{"formula": "bare tungsten(110)", "case": "H2O adsorbed on a full inhibitor layer of diethyl sulfide (bound by Et2S → C2H5S* + C2H5*; 2.7 per nm²), cell footprint 1.48 nm²", "xc": "r2SCAN+rVV10", "remark": "the reference surface relaxed to a lower form", "nearest-neighbour distance from the molecule's H to surface W [Å]": 2.96, "net Bader charge of the adsorbed molecule [e]": -0.06}